When Ta2NbN3 (R32) is calculated with DFT (PBEsol), the elastic constant C44 is 248.7 GPa, the Hill-averaged Poisson ratio is 0.219, the polycrystalline P-wave velocity is 7.278 km s⁻¹, the aggregate shear-wave velocity VS is 4.367 km s⁻¹ and the elastic Debye temperature θD is 653.7 K.
We ran PBE+D3(BJ) on Li4H3Cl (Pm-3m) (remark: doubtful) and found that its directional harmonic mean hole mass ⟨1/mh*⟩⁻¹ is 1.441 m_e.
When CuPt-ordered In0.5Ga0.5P is calculated with DFT (PBEsol), the elastic constant C13 is 40.36 GPa, the elastic constant C33 is 149.4 GPa, the elastic constant C44 is 35.45 GPa, the Hill-averaged Poisson ratio is 0.272, the empirically predicted hardness HV is 6.016 GPa and the polycrystalline P-wave velocity is 5.307 km s⁻¹.
When AlBNP (P3m1) (+0.5% uniaxial strain along [11-20]) is calculated with DFT (PBE), the directional harmonic mean hole mass ⟨1/mh*⟩⁻¹ is 0.396 m_e, the ΔE vs. the undeformed cell is 0.284 meV/atom and the longitudinal stress in uniaxial tension (+) or compression (−) is 1.667 GPa.
We ran DFT (PBEsol) on perovskite-type LaRh3B and found that its bulk modulus K is 186 GPa.
We ran PBE+SOC on YTe (P-6m2) and found that its density of states within about 0.2 eV of the Fermi energy is 1.321 states/eV per atom and its average vF is 2.718 10⁵ m/s.
We ran DFT (r2SCAN) on MgZnO2 (P3m1) (+4.5% uniaxial strain along [0001]) and found that its ΔE vs. the undeformed cell is 9.943 meV/atom and its longitudinal stress in uniaxial tension (+) or compression (−) is 6.640 GPa.
When TiPtSi (F-43m) is calculated with PET-OMAD-S (machine-learned potential), the G_VRH is 68.31 GPa, the polycrystalline Young's modulus (Hill) is 181.8 GPa, the elastic constant C11 is 242.9 GPa, the elastic constant C12 is 147.4 GPa, the elastic constant C44 is 86.79 GPa and the Hill-averaged Poisson ratio is 0.331.
We ran PET-OMAD-S (machine-learned potential) on KScO2 (R-3m) and found that its bulk modulus K is 102 GPa.
We ran revPBE on Ag2CuAl (P3m1) and found that its density of states within about 0.2 eV of the Fermi energy is 0.271 states/eV per atom and its average vF is 8.846 10⁵ m/s.
We ran PET-OMAD-S (machine-learned potential) on w-AlN (+4.5% biaxial strain in the (0001) plane) and found that its ΔE vs. the undeformed cell is 51.10 meV/atom and its ⟨σ∥⟩ (tension positive) is 15.88 GPa.
We ran HSEsol on TiSi2C3 (I-4m2) (+2% biaxial strain in the (001) plane) and found that its calculated smallest valence-to-conduction band gap at the same k-point is 1.661 eV.